Calculations on Ga at the Al site near the Al0.25Ga0.75N(0001) interface with Al2O3 on top (1.7 Å into the amorphous Al2O3 from interface 1, the Ga face, (0001), of Al0.25Ga0.75N against Al2O3, at a site bonded to 5 O) with hybrid DFT (HSE06) (remark: one site in one model; this method missed its lab check) yield a Fermi-contact term A_iso for Ga-69, atom of highest spin density, q = -1 of 5815.3 MHz. Calculations on the exit-channel complex of the gas-phase WCl5 + GeH4 → WHCl4 + GeH3Cl ligand exchange (doublet) with ωB97X-D3(BJ) yield an interatomic distance R(W-Cl) for the bond cleaved during the reaction of 2.69 Å, a bond order (Mayer) of the W–Cl bond broken on going from reactants to products of 0.34, an interatomic distance R(Ge-H) for the bond cleaved during the reaction of 2.56 Å, a bond order (Mayer) of the Ge–H bond broken on going from reactants to products of 0.04, a r(W–H) for the bond made in the reaction of 1.68 Å and a tungsten-hydrogen bond order from Mayer analysis for the bond that the reaction forms of 0.88. Calculations on the recoil ejection of Ge from the surface of Si0.5Ge0.5(100)-(2×1), with one H on each dimer atom, then modified (H replaced by F: 4.9 per nm²) (kick along the outward normal to the Ge atom, which has 2 Ge-Si and 1 Ge-Ge bonds to the surface and lies 2.62 Å below the highest atom, 1.22 nm² cell at 0 K, one trajectory after a recoil of 7.486 eV) with r2SCAN molecular dynamics yield a strongest attractive force pulling the germanium atom back towards the surface of 3.39 eV/Å, an outward normal displacement of Ge at peak force of 1.22 Å, a polar angle of the outgoing velocity as the Ge comes free of 42 °, a tangential kinetic energy of the germanium atom as it breaks free of the surface of 0.34 eV, a kinetic energy of the substrate when Ge clears the surface of 0.37 eV and a max. displacement in the slab as the Ge gets clear of 1.19 Å. Calculations on CH3CHOH_ad on the iridium (111) facet already bearing Cp ligands at a surface density of 1.9 nm⁻² (1.61 nm² cell) with rev-vdW-DF2 (remark: the layer has a lower arrangement that the search missed) yield a net charge of the adsorbed species by Bader analysis of -0.13 e, a ΔΦ (after minus before adsorption) of -0.10 eV and a highest harmonic wavenumber of the adsorbate of 3379 cm^-1. Calculations on an adatom of Ca on free-standing monolayer 2H-WSe2 with hybrid DFT (HSE06) (remark: lacks dispersion, which matters here; not checked against measurements) yield a binding energy of the free neutral atom to the sheet (positive if bound) of 0.41 eV. With r2SCAN on r2SCAN+rVV10 geometries, we obtain for an N atom (bonded to O, and to Ta of the surface) of intact adsorbed NO on bare, distorted (100) surface of cubic TaN (coverage 0.65 per nm²) (remark: the thin slab distorts; the surface is metastable, as it has a lower form; a bond of the surface opens) a N Bader charge (ground state) of -0.53 e, a Bader charge on N in the core-hole state, including the charge of the hole of -0.60 e and a gain in QTAIM electron population of the adsorbate due to the core hole (exaggerates the charge transfer) of 0.87. With DFT (r2SCAN), we obtain for the W_In-O_i associate in InGaZnO4 (P2/m) (with its cations ordered, on the In site with 6 O neighbours at a mean 2.19 Å, net spin 1 μB at charge +2 and 0 μB at charge +1, in a metastable form at charge +2) (remark: one charge is never the lowest (negative U); one charge would lose its carrier to a band; such values missed their lab check) an effective mode energy in charge state +2, one-dimensional +2/+1 configuration coordinate of 15 meV, a Franck–Condon energy EFC in final charge state +1, from the ground-state geometry of initial charge state +2 of 1.47 eV, a Huang–Rhys S of the final charge state +1 after a vertical transition at the geometry of charge state +2 of 57, an effective mode energy in charge state +1, one-dimensional +2/+1 configuration coordinate of 23 meV and a full width at half maximum of the emission band at 0 K for electron capture at charge +2 of 0.48 eV. With r2SCAN ΔSCF on r2SCAN+rVV10 geometries, we obtain for a Cl atom (bonded to Mo, and to 2 Rh of the surface; one of 2 alike) of intact adsorbed MoCl5 on clean Rh(111) (coverage 1.01 per nm²) (remark: not checked against measurements; includes a rearrangement of the slab) a BE(Cl 2p3/2) + Φ(adsorbate-free surface) − BE(Cl 2p3/2, Cl bonded to H in HCl gas) of -3.67 eV, a Cl 2p3/2 BE shift, initial-state part (adsorbate-free surface WF added, reference: Cl bonded to H in gas-phase HCl) of 0.93 eV and an electronic relaxation part of the work-function-corrected chlorine 2p3/2 XPS shift vs. Cl attached to H in HCl vapour (Φ of the adsorbate-free surface added) of -4.60 eV.